First-principles data

Calculations on hcp Ru(0001) capped with CsCl-type OsAl(110) (listed from the bottom up, matched at 10:5 surface cells, strained by up to 2.4%, close-packed rows parallel) with r2SCAN meta-GGA (remark: an idealized interface) yield an electrons lost per unit area by the lower Ru (Bader analysis, negative if gained) of -2.7 e/nm² and a net Bader charge per area of the upper OsAl of 2.7 e/nm².